Simulation summary

D022 NbAl3 (space group I4/mmm), Cd substituting for Nb, 11.1% Cd
functional: HSE06
density of states N(E) averaged over approximately EF ± 0.4 eV: 0.158 states/eV per atom

orthorhombic Ag3SeF2 (space group Immm), (010) surface plane, 7.7 Å thick film
functional: HSE03+SOC
calculated energy gap: 0.0 eV